Q: What does DFT-r2SCAN give for the (101) face of bismuth gold oxide Bi2Au4O5 (Pnna)?
A: The ionisation energy is 4.7 eV.

Task: estimate the r2SCAN+U result for the (22-1) face of CaMnGe2O6 (C2/c).
Answer: γ_surf 0.9 J/m^2